DFT results

Compound & Symmetry & Method & Bulk resistivity times mean free path along the axis where the product is largest [×10⁻¹⁶ Ω m²] \\
\hline
orthorhombic Y$_2$AlTe & No. 63 & r2SCAN+rVV10 & 36.7 \\